DFT results

At the r2SCANh level, MoW₂O₉ (space group Cmmm) (remark: doubtful: it includes the strain energy of another functional's geometry) shows an energy of mixing from WO3 and MoO3 in the P6/mmm structure of 0.997 meV/atom.